Calculated properties

When Mo11Cr5 (Pm) is calculated with DFT-r2SCAN, the resistivity × MFP, worst axis is 18.4 ×10⁻¹⁶ Ω m² and the degree of transport spin polarisation is 12 %.
When monoclinic La₅Te₆ (C2/m) is calculated with r2SCAN+rVV10, the resistivity × MFP, worst axis is 30.2 ×10⁻¹⁶ Ω m².
We ran DFT-r2SCAN on TiNiIrPt (Pmmm) and found that its resistivity × MFP, worst axis is 23.6 ×10⁻¹⁶ Ω m² and its degree of transport spin polarisation is -30 %.
When orthorhombic Y₂Al₃Sn₄ (Cmce) is calculated with DFT-r2SCAN, the resistivity × MFP, worst axis is 107 ×10⁻¹⁶ Ω m².
We ran DFT-r2SCAN on orthorhombic ZrNbW₁₄ (Cmmm) and found that its resistivity × MFP, worst axis is 12.1 ×10⁻¹⁶ Ω m².
We ran DFT-r2SCAN on tetragonal Ta₂WB₂ (P4/mbm) and found that its resistivity × MFP, worst axis is 31.5 ×10⁻¹⁶ Ω m².
We ran DFT-r2SCAN on rhombohedral La₂ScAl₃ (R-3m) and found that its resistivity × MFP, worst axis is 39.4 ×10⁻¹⁶ Ω m².
When hexagonal ZrAl₂B₆ (P6/mmm) is calculated with DFT-r2SCAN, the resistivity × MFP, worst axis is 20.1 ×10⁻¹⁶ Ω m².
We ran DFT-r2SCAN on tetragonal Cr₂Fe₅ (I4/mmm) and found that its resistivity × MFP, worst axis is 203 ×10⁻¹⁶ Ω m².
We ran DFT-r2SCAN on tetragonal EuMgPb₂ (P4/mmm) and found that its resistivity × MFP, worst axis is 17.6 ×10⁻¹⁶ Ω m².
We ran DFT-r2SCAN on orthorhombic Ti₅Pd₉P₇ (Amm2) and found that its resistivity × MFP, worst axis is 77.7 ×10⁻¹⁶ Ω m².
We ran DFT-r2SCAN on BaMg4In8 (I4/mmm) and found that its resistivity × MFP, worst axis is 15.2 ×10⁻¹⁶ Ω m².
When rhombohedral YMg₂Pd₄In (R-3m) is calculated with DFT-r2SCAN, the resistivity × MFP, worst axis is 14.0 ×10⁻¹⁶ Ω m².
We ran DFT-r2SCAN on orthorhombic Sc₂PtZn₂ (Cmmm) and found that its resistivity × MFP, worst axis is 24.5 ×10⁻¹⁶ Ω m².
When MnTi5Te10 (P-1) is calculated with r2SCAN+rVV10, the resistivity × MFP, worst axis is 115 ×10⁻¹⁶ Ω m² and the degree of transport spin polarisation is -7 %.
We ran DFT-r2SCAN on CrFe5Rh6 (Immm) and found that its resistivity × MFP, worst axis is 22.6 ×10⁻¹⁶ Ω m² and its degree of transport spin polarisation is 78 %.
We ran DFT-r2SCAN on monoclinic NiIrS₄ (P2₁/c) and found that its resistivity × MFP, worst axis is 394 ×10⁻¹⁶ Ω m².
We ran DFT-r2SCAN on rhombohedral Ta₂Nb₅Co₆ (R-3m) and found that its resistivity × MFP, worst axis is 23.4 ×10⁻¹⁶ Ω m².
When orthorhombic Er₂Ru₃Ge₅ (Ibam) is calculated with DFT-r2SCAN, the resistivity × MFP, worst axis is 226 ×10⁻¹⁶ Ω m².
When orthorhombic Ca₅LaTl₆ (Cmmm) is calculated with DFT-r2SCAN, the resistivity × MFP, worst axis is 23.1 ×10⁻¹⁶ Ω m².
When tetragonal LaMgCu₂Al (I-4m2) is calculated with DFT-r2SCAN, the resistivity × MFP, worst axis is 14.3 ×10⁻¹⁶ Ω m².
When MgScZr2N4 (Imma) is calculated with DFT-r2SCAN, the resistivity × MFP, worst axis is 19.1 ×10⁻¹⁶ Ω m².
When orthorhombic Hf₂ZrO (Pnna) is calculated with DFT-r2SCAN, the resistivity × MFP, worst axis is 47.2 ×10⁻¹⁶ Ω m².
We ran DFT-r2SCAN on monoclinic Zr₃Ni₂Ga₄ (C2/m) and found that its resistivity × MFP, worst axis is 37.4 ×10⁻¹⁶ Ω m².
When tetragonal Fe₆RhIr (P4/mmm) is calculated with DFT-r2SCAN, the resistivity × MFP, worst axis is 14.2 ×10⁻¹⁶ Ω m² and the degree of transport spin polarisation is 43 %.
When hexagonal Ti₆CoSn₂ (P-62m) is calculated with DFT-r2SCAN, the resistivity × MFP, worst axis is 83.8 ×10⁻¹⁶ Ω m².
We ran DFT-r2SCAN on hexagonal NaHg₂ (P6/mmm) and found that its resistivity × MFP, worst axis is 15.5 ×10⁻¹⁶ Ω m².
We ran r2SCAN+rVV10 on monoclinic Hg₃PaS₂Cl₆ (C2/m) and found that its resistivity × MFP, worst axis is 405 ×10⁻¹⁶ Ω m² and its degree of transport spin polarisation is -11 %.
We ran DFT-r2SCAN on tetragonal VPt₆Al (P4/mmm) and found that its resistivity × MFP, worst axis is 22.8 ×10⁻¹⁶ Ω m².
We ran DFT-r2SCAN on triclinic NiPt₂Cu₄ (P1) and found that its resistivity × MFP, worst axis is 22.4 ×10⁻¹⁶ Ω m² and its degree of transport spin polarisation is 51 %.
When orthorhombic V₁₂NiPt₃ (Pmmm) is calculated with DFT-r2SCAN, the resistivity × MFP, worst axis is 21.0 ×10⁻¹⁶ Ω m².
When tetragonal SrAuIn₅ (P4/mmm) is calculated with DFT-r2SCAN, the resistivity × MFP, worst axis is 16.7 ×10⁻¹⁶ Ω m².